compound & symmetry & functional & formation enthalpy [eV per atom] \\
\hline
cesium lutetium arsenide (Cs₃LuAs₂) & #72 & r²SCAN+rVV10 & -0.9 \\